YMoN3 (space group C2/c), (001)-oriented surface, 11.5 Å film; HISS+SOC; electron affinity: 3.85 eV